We ran r2SCAN meta-GGA on neutral antisite Hf on the Mo sublattice in Hf5MoN6 in P-6m2 (48-atom cell) and found that its mean radial displacement of the defect's first coordination shell (positive outward) is 0.036 Å and its maximum atomic displacement in the host lattice is 0.036 Å.
When a neutral Se monovacancy in Pb5SSe2Te2 in Immm (30-atom cell) is calculated with HSE06 hybrid DFT (remark: doubtful: a reported test of magnetic order or of stability may not show what is said of it), the mean radial displacement of the defect's first coordination shell (positive outward) is -0.003 Å and the maximum atomic displacement in the host lattice is 0.272 Å.
When a neutral Ca monovacancy in CaMgSn6 in P4/mmm (32-atom cell) is calculated with r2SCAN meta-GGA, the mean radial displacement of the defect's first coordination shell (positive outward) is -0.171 Å and the maximum atomic displacement in the host lattice is 0.188 Å.
We ran r2SCAN meta-GGA on neutral antisite Ag on the Au sublattice in AuAgS4 in P2/c (24-atom cell) and found that its mean radial displacement of the defect's first coordination shell (positive outward) is 0.040 Å and its maximum atomic displacement in the host lattice is 0.043 Å.
When a neutral Ca vacancy in Ca2TiPt3Si4 in P-4m2 (30-atom cell) is calculated with r2SCAN meta-GGA, the mean radial displacement of the defect's first coordination shell (positive outward) is -0.018 Å and the maximum atomic displacement in the host lattice is 0.105 Å.
We ran r2SCAN meta-GGA on a neutral Y monovacancy in Y3Rh3In2 in P63/mcm (32-atom cell) and found that its mean radial displacement of the defect's first coordination shell (positive outward) is -0.027 Å and its maximum atomic displacement in the host lattice is 0.131 Å.
We ran r2SCAN meta-GGA on neutral antisite Ba on the K sublattice in KBaHgSb in F-43m (32-atom cell) and found that its mean radial displacement of the defect's first coordination shell (positive outward) is -0.012 Å and its maximum atomic displacement in the host lattice is 0.060 Å.
When a neutral Rh vacancy in ScRhGaAl4 in P4/mmm (28-atom cell) is calculated with r2SCAN meta-GGA, the mean radial displacement of the defect's first coordination shell (positive outward) is -0.077 Å and the maximum atomic displacement in the host lattice is 0.079 Å.
We ran r2SCAN meta-GGA on a neutral As monovacancy in Nb5B2As in Fmmm (32-atom cell) and found that its mean radial displacement of the defect's first coordination shell (positive outward) is -0.028 Å and its maximum atomic displacement in the host lattice is 0.067 Å.
We ran r2SCAN meta-GGA on a neutral Y vacancy in YRuZn4 in F-43m (24-atom cell) and found that its mean radial displacement of the defect's first coordination shell (positive outward) is -0.032 Å and its maximum atomic displacement in the host lattice is 0.121 Å.
When a neutral Cd-on-Zn antisite (site 2 of 2) in Mg3Cd2Zn2O7 in Cm (42-atom cell) is calculated with r2SCAN meta-GGA, the mean radial displacement of the defect's first coordination shell (positive outward) is 0.190 Å and the maximum atomic displacement in the host lattice is 0.245 Å.
When a neutral Sc monovacancy in ScRhCu2 in P4/mmm (32-atom cell) is calculated with r2SCAN meta-GGA, the mean radial displacement of the defect's first coordination shell (positive outward) is -0.079 Å and the maximum atomic displacement in the host lattice is 0.082 Å.